We ran ωB97X-D3(BJ) on gaseous IrO(OH)⁻ (doublet, anion of: hydroxooxoiridium) and found that its shortest Ir-O distance (center to ligand) is 1.715 Å, its longest Ir-O distance (center to ligand) is 1.920 Å and its O-Ir-O angle is 171 degrees. When the reaction PH2(tBu) → PH2* + tBu* (opening one of the surface's Si-Si bonds; PH2(tBu) = (tert-butyl)phosphine) on H-passivated Si(100)-2×1 with each dimer atom bonded to one H (1.18 nm² supercell, gas pressure 10 Pa) is calculated with transition-state theory on HSE06-D3(BJ)//r²SCAN+rVV10 (remark: r2SCAN+rVV10 missed its lab check on sticking probabilities; with estimated vibrations), the log10 of the rate constant of the reaction from the adsorbed state in s⁻¹ (250 °C) is -8.2. We ran LC-ωPBE-D3(BJ)/SMD//B3LYP-D4 with no outer waters on the aqueous conversion of [MoF6(H2O)] (capped trigonal prismatic, singlet) to [MoF6(H2O)2] (dodecahedral, singlet) (balanced by liquid water) (remark: not checked against measurements) and found that its standard Gibbs energy change at 25 °C is 29.3 kJ/mol. When a vacancy of Se beside a vacancy of Se across the layer in free-standing monolayer SnSe (puckered) is calculated with rev-vdW-DF2 (remark: one charge is never the lowest in HSE06 (negative U); such values missed their lab check), the transition level above valence band (+1/0) is 0.09 eV, the transition level below conduction band (+1/0) is 0.92 eV and the transition level relative to the vacuum level (+1/0) is -4.45 eV. We ran r2SCAN on an O atom (bonded to 2 In and 2 Ga; 3.28 Å from the defect) at interstitial H (charge -1; as a hydroxyl; nearest metals Ga at 2.4 Å, Zn at 2.7 Å, Ga at 2.9 Å, In at 3.1 Å and In at 3.2 Å) in amorphous oxide with a metal composition of In:Ga:Zn = 1:3:2 (remark: not checked against measurements; a learned potential made the glass; metals trap two of the electrons, and in HSE06 such forms are almost never as stable as charge +1; includes a lasting rearrangement of the glass; without the cell's charged background, about 0.2 eV higher per unit of positive charge; with the core hole its sign may differ) and found that its initial-state O 1s binding-energy shift (relative to its element's mean in the defect-free film) is 0.31 eV and its initial-state O 1s binding-energy shift (relative to the same atom without the defect) is -0.16 eV. We ran transition-state theory on r²SCAN+rVV10 on tetrakis(ethylmethylamido)hafnium adsorbed on a full inhibitor layer of 3-hexyne (bound by hexyne → C6H9* + ½ H2; 2.7 per nm²) on bare Cu(111) (1.48 nm² cell) (remark: not checked against measurements; with estimated vibrations) and found that its log10 of the rate constant of molecular desorption in s⁻¹ (150 °C) is 12.1. When Cu substituted at the Ni position in non-crystalline Ni50Ta50 (mean value over the sites sampled) is calculated with PBEsol on r²SCAN geometries (remark: not checked against measurements; a learned potential made the glass; only 2 sites gave a value), the substitution energy (against bulk Cu and bulk Ni) is 0.64 eV. We ran r²SCAN + dilute-defect thermodynamics on a Hf antisite on the Al site (Hf_Al) in Al3Hf (I4/mmm, No. 139) (D0_22 structure, Wyckoff multiplicity 4, site symmetry -4m2) (remark: not checked against measurements) and found that its effective (Arrhenius) formation energy at 300 °C (stoichiometric crystal) is 1.41 eV, its effective (Arrhenius) formation energy at 300 °C (0.2 at.% excess Al) is 3.73 eV and its effective (Arrhenius) formation energy at 300 °C (0.2 at.% excess Hf) is 0.45 eV. When an O atom (bonded to 4 In; 3.87 Å from the defect) at interstitial H (charge -1; as a hydroxyl; nearest metals Ga at 2.4 Å, In at 2.7 Å, In at 2.7 Å, In at 2.8 Å and In at 2.8 Å) in amorphous In-Ga-Zn oxide (In:Ga:Zn = 2:1:1) is calculated with LAK on r²SCAN geometries (remark: such values missed their lab check; a learned potential made the glass; metals trap two of the electrons, and in HSE06 such forms are almost never as stable as charge +1), the quadrupole coupling C_Q of ¹⁷O is 2.51 MHz. When Ti on B's site in cubic BAs (F-43m) (neutral, 1 unpaired electron, Ti relaxed off the site, like an interstitial beside a vacancy, 1e20 defects/cm³) is calculated with HSE06 (partly with r²SCAN force constants) + T-matrix and Boltzmann transport (remark: the same calculation in r2SCAN missed its lab check; leaves out scattering by the defect's spin or reorientation; rough, as its electronic state depends on the k-points), the reduction of the lattice thermal conductivity at 300 K is 95 % and the added thermal resistivity at 300 K is 11 m K/kW. When the (331) twinning boundary of C54 TiSi2 (lattice parameters ordered a < b < c) is calculated with r2SCAN (remark: not checked against measurements), the grain boundary energy is 0.984 J/m² and the excess volume per area is 0.01 Å. We ran r²SCAN+rVV10 on the reaction Si-O + H2 → Si-H + H-O of one molecule with one Si-O bond in Si36F8O68 model of FSG (SiOF) containing 7 atom % F (attack on Si bonded to 4 O, cleaving one typical 1.62 Å bond to O that bridges 2 Si at 128°) (remark: this method missed its lab check on reaction energies; the glass is a bond-switching model) and found that its free energy of reaction (each gas at 1 bar, 25 °C) is 1.78 eV, its free energy of reaction (each gas at 1 bar, 400 °C) is 2.24 eV and its free energy of reaction (each gas at 1 bar, 900 °C) is 2.86 eV. When the gas-phase reaction Si(CH3)3(OCH(CH2N(CH3)2)(CH3)) → CH3N(CH3)CH2C(CH3)O + SiH(CH3)3 is calculated with r²SCAN-D4//PBE0-D3(BJ) (remark: not checked against measurements), the reaction enthalpy at 298 K is 158.6 kJ/mol. We ran PBE0-D3(BJ)/SMD//B3LYP-D4 on the aqueous cleavage of the Si-O bond of Si(CH2CH2CF3)(OH)2-OSiH3 (a cluster model of a low-k film or a silane's monolayer) by F⁻ (3 further explicit waters, etchant at 1 mol/L, associative path) (remark: this method missed its lab check) and found that its Gibbs energy barrier at 25 °C (largest rise from the reactants or any minimum reached first) is 68.7 kJ/mol and its log10 of the Eyring rate per bond in s⁻¹ (25 °C, 1 mol/L of etchant) is 0.8. When an Al atom (in AlCl; bonded to Cl, and to 3 Co of the surface) of reacted AlCl3 (split into AlCl (on Co) and 2 × Cl (on Co)) on bare Co(0001) (coverage 1.19 per nm²) is calculated with RPBE ΔSCF on r²SCAN+rVV10 geometries (remark: its lab check passed, but had no case like this; its calibration, in a metal, may not carry over; other products may be lower), the core-level Al 2p3/2 binding energy (from the Fermi level, calibrated to one measured line) is 73.01 eV. We ran PW6B95-D3(BJ)//ωB97X-D3(BJ) on the reactant complex (RC) for MoOCl4 + Si(OH)2(OSiH3)2 → MoO(OSi(OH)(OSiH3)2)Cl3 + HCl in the gas phase (singlet; second reactant: a molecular model of a geminal silanol; surface modeled: silica) (remark: not checked against measurements) and found that its enthalpy at 298 K relative to the separated reactants is -74.2 kJ/mol. We ran harmonic transition-state theory on optB88-vdW//rev-vdW-DF2 on MoO2(NH3)Br* → MoO2(HBr)(NH2)* on the Mo/N-terminated β-Mo2N(001) surface (remark: the same calculation in rev-vdW-DF2 missed its lab check on barriers; only an estimate, as no saddle converged) and found that its log10 of the forward rate constant in s⁻¹ (200 °C) is -26.3, its log10 of the forward rate constant in s⁻¹ (300 °C) is -19.2, its log10 of the forward rate constant in s⁻¹ (400 °C) is -14.2 and its log10 of the backward rate constant in s⁻¹ (300 °C) is -8.1. We ran PBE0-D3(BJ) on the gas-phase reaction Nb(N(CH3)2)5 → NbH(N(CH3)2)4 + CH3NCH2 (remark: the same calculation in ωB97M-V missed its lab check on main-group barriers; the saddle lies below the separated products) and found that its activation enthalpy at 298 K (one step) is 156.3 kJ/mol and its activation entropy at 298 K and 1 bar (one step) is 4 J/(mol K). We ran rev-vdW-DF2 on MoOCl4 adsorbed on Mo(110) with a precoverage of 3.6 C2H5 nm⁻² (supercell area of 1.12 nm²) (remark: the layer rearranges into a higher form than its reference, and a lower one may exist; an adsorbed state may be short-lived; it may split as it lands) and found that its net Bader charge on the adsorbate is -2.33 e, its work function change on adsorption is 1.36 eV and its highest harmonic wavenumber of the adsorbate is 500 cm-1. When interstitial N at the coincidence interface of Si-terminated CoSi2(111) with bcc Ta(110) (1.22 nm² of interface per solute atom, supercell with 5:8 surface cells, rotation angle 24.7°, in-plane strains in Ta of 0.5% and -1.5%) is calculated with RPBE (remark: not checked against measurements; an idealized interface, with no sites tried inside the Ta), the segregation energy from an interstitial site in bulk CoSi2 (negative if bound) (most stable site) is -3.52 eV. We ran PBE0-D3(BJ) on the gas-phase reaction VEtCl3 → VCl3 + Et and found that its V-C distance to the leaving ligand in the reactant is 1.976 Å, its total Wiberg-Mayer bond order to the leaving ligand is 0.94, its relaxed force constant of the bond that breaks is 201 N/m, its Bader charge on the leaving ligand in the reactant is -0.20 e and its electronic dissociation energy to unrelaxed fragments is 207 kJ/mol. When the gas-phase reaction CH3CH(OH)CH2NCH2 → CH3CHCHNCH2 + H2O is calculated with RPBE//PBE0-D3(BJ) (remark: not checked against measurements), the reaction enthalpy at 298 K is 3.5 kJ/mol. When tetrakis(dimethylamido)hafnium adsorbed on a full inhibitor layer of benzenethiol (bound by PhSH → C6H5* + S* + ½ H2; 2.0 per nm²), less one molecule per cell, on bare W(110) (1.48 nm² cell) is calculated with r²SCAN+rVV10 (remark: not checked against measurements), the molecular adsorption energy (negative if bound) is -1.72 eV. When the gas-phase dissociative electron attachment e⁻ + SiCpF3 → SiCpF2⁻ (rearranged) + F is calculated with B2GP-PLYP-D3(BJ)//ωB97X-D3(BJ) (remark: not checked against measurements), the thermochemical threshold energy at 0 K is 4.73 eV.